Simulation summary

Ru [Fm-3m], under a constant hydrostatic pressure of 8 GPa, in shear on (111) along [11-2], other stresses relaxed, stress and strain counted from the hydrostatic state
functional: r²SCAN
remark: past the first instability in r2SCAN
minimum Ru–Ru distance at maximum stress among atoms that are neighbors in the unstrained crystal: 2.6 Å
max. Ru-Ru interatomic distance at max. stress (zero-strain neighbor list): 2.95 Å